First-principles data

SG4 gives Al2CuNiPt2Ti2 in P-4m2, No. 115 (-3% uniaxial strain along [001]) a volume of 13.9 Å³/atom.

HSE predicts that Be4CsP3 in P4/mmm, No. 123 (at 16 GPa) has a volume of 14.0 Å³/atom.